{"formula": "Cl-terminated Si(100)-(2×1) (one Cl per dimer atom)", "case": "one impact of a neutral 35 eV Ar atom, incident along the normal, aimed at a point 0.1 Å from the middle of the widest gap between the top atoms, on a line that passes 1.90 Å from Si 1.2 Å below the top and 0.15 Å from Si 2.5 Å below the top, slab at 0 K, at the moment of the greatest force on the projectile", "xc": "RPBE on r2SCAN geometries", "remark": "not checked against measurements; one trajectory, not a mean", "potential energy (relative to the slab at rest and the projectile far away) [eV]": 18.80}
{"formula": "pristine Pt(111)", "case": "one impact of a neutral 6.8 eV Xe atom, incident axis tilted 45° from the surface normal, two top-layer Pt atoms 1.37 and 0.74 Å off axis, slab T = 0 K, at the time step of largest force on the projectile", "xc": "DFT-r2SCAN", "remark": "not checked against measurements; one trajectory, not a mean", "potential energy (relative to the slab at rest and the projectile far away) [eV]": 2.63}
{"formula": "fluorinated (-111) surface of monoclinic HfO2 with 18.3 fluorine atoms per square nanometer", "case": "one impact of a neutral 15 eV Ar atom, incident along the normal, aimed at a point 0.1 Å from the highest atom, which is F, on a line that passes 0.08 Å from F 1.8 Å above the top and 0.69 Å from Hf at the top, slab at 0 K, at the moment of the greatest force on the projectile", "xc": "RPBE on r2SCAN geometries", "remark": "not checked against measurements; one trajectory, not a mean", "potential energy (relative to the slab at rest and the projectile far away) [eV]": 8.54}
{"formula": "pristine W(100)", "case": "one impact of a neutral 15 eV He atom, incident along the normal, on a line that passes 1.18 Å from W at the top and 1.37 Å from W 1.5 Å below the top, slab at 0 K, at the moment of the greatest force on the projectile", "xc": "PBEsol on r2SCAN geometries", "remark": "not checked against measurements; one trajectory, not a mean", "potential energy (relative to the slab at rest and the projectile far away) [eV]": 10.41}
{"formula": "graphite (0001)", "case": "one impact of a neutral 42 eV Ar atom, incident along the normal, aimed at a point 0.1 Å from the highest C atom, on a line that passes 0.10 Å from C at the top and 1.36 Å from C at the top, slab at 0 K, at the moment of the greatest force on the projectile", "xc": "DFT-r2SCAN", "remark": "not checked against measurements; one trajectory, not a mean", "potential energy (relative to the slab at rest and the projectile far away) [eV]": 20.26}
{"formula": "rearranged form of amorphous Si3N4 with NH2 and NH", "case": "one impact of a neutral 35 eV Ar atom, incident along the normal, aimed at a point 0.1 Å from the middle of the widest gap between the top atoms, on a line that passes 1.87 Å from H 2.1 Å below the top and 0.54 Å from N 3.1 Å below the top, slab at 0 K, at the moment of the greatest force on the projectile", "xc": "DFT-r2SCAN", "remark": "not checked against measurements; one trajectory, not a mean; a learned potential made the glass", "potential energy (relative to the slab at rest and the projectile far away) [eV]": 12.24}
{"formula": "pristine Mo(110)", "case": "one impact of a neutral 15 eV Ar atom, incident along the normal, aimed at a point 0.1 Å from the middle of the widest gap between the top atoms, on a line that passes 1.56 Å from Mo at the top and 1.72 Å from Mo at the top, slab at 0 K, at the moment of the greatest force on the projectile", "xc": "PBEsol on r2SCAN geometries", "remark": "not checked against measurements; one trajectory, not a mean", "potential energy (relative to the slab at rest and the projectile far away) [eV]": 9.27}
{"formula": "monolayer MoS2", "case": "one impact of a neutral 35 eV Ar atom, incident along the normal, aimed at a point 0.1 Å from the middle of the widest gap between the top atoms, on a line that passes 1.73 Å from S at the top and 1.87 Å from S at the top, slab at 0 K, at the moment of the greatest force on the projectile", "xc": "RPBE on r2SCAN geometries", "remark": "not checked against measurements; one trajectory, not a mean", "potential energy (relative to the slab at rest and the projectile far away) [eV]": 12.24}
{"formula": "pristine Ru(0001)", "case": "one impact of a neutral 35 eV Ar atom, incident along the normal, aimed at a point 0.1 Å from the middle of the widest gap between the top atoms, on a line that passes 1.46 Å from Ru at the top and 1.58 Å from Ru at the top, slab at 0 K, at the moment of the greatest force on the projectile", "xc": "DFT-r2SCAN", "remark": "not checked against measurements; one trajectory, not a mean", "potential energy (relative to the slab at rest and the projectile far away) [eV]": 18.43}
{"formula": "bare Cu(111)", "case": "one impact of a neutral 25 eV F atom, incident along the normal, aimed at a point 0.1 Å from the highest Cu atom, on a line that passes 0.10 Å from Cu at the top and 1.36 Å from Cu 2.1 Å below the top, slab at 0 K, at the moment of the greatest force on the projectile", "xc": "RPBE on r2SCAN geometries", "remark": "not checked against measurements; the pseudopotentials make the closest collision's repulsion too low; one trajectory, not a mean", "potential energy (relative to the slab at rest and the projectile far away) [eV]": 19.42}